DFT results

evGW0 predicts that Hf2ON2 (space group C2/m, No. 12) has a theoretical band gap of 3.68 eV.